Computed values

formula & case & theory & remark & reaction threshold energy from thermochemistry at 0 K [eV] \\
\hline
electron-induced dipolar dissociation of gaseous WOCl4 into Cl⁻ and WOCl3⁺ & - & CCSD(T)//ωB97X-D3(BJ) & not checked against measurements; some of this molecule's thresholds have a large triples correction & 7.35 \\
electron-induced loss of a singly charged fluorine cation from gas-phase NbO2F leaving neutral NbO2 and 2 free electrons & - & r2SCAN-D4//ωB97X-D3(BJ) & not checked against measurements & 23.60 \\
the gas-phase dissociative electron attachment e⁻ + Mg(iPr)Cl → MgCl⁻ + iPr & - & B2GP-PLYP-D3(BJ)//ωB97X-D3(BJ) & not checked against measurements & 0.64 \\
dissociative electron ionisation of isolated CF3SH to CF3S⁺ + H + 2e⁻ (cation rearranged) & parent molecule: trifluoromethanethiol & B2GP-PLYP-D3(BJ)//ωB97X-D3(BJ) & not checked against measurements & 13.16 \\
the gas-phase dissociative ionization e⁻ + ZrI → Zr⁺ + I + 2 e⁻ & - & B2GP-PLYP-D3(BJ)//ωB97X-D3(BJ) & not checked against measurements; includes a large, rough spin-orbit shift; a ground state's spin is unsure; an atom's spin-orbit lowering may be too small & 9.84 \\
gas-phase dissociative ionization e⁻ + MoO2Cl2(OMe2) → MoO2Cl(OMe2) + Cl⁺ + 2 e⁻ & - & r2SCAN-D4//ωB97X-D3(BJ) & not checked against measurements & 16.78 \\
the gas-phase dissociative ionization e⁻ + Rh(acac)(C2H4)2 → Rh(C2H4)2⁺ + acac + 2 e⁻ & acac: acetylacetonato & PBE0-D3(BJ)//ωB97X-D3(BJ) & not checked against measurements; a ground state's spin is unsure & 10.50 \\
gas-phase dissociative electron attachment e⁻ + Mo(acac) → Mo + acac⁻ & acac: acetylacetonato & PBE0-D3(BJ)//ωB97X-D3(BJ) & not checked against measurements; a ground state's spin is unsure & 0.33 \\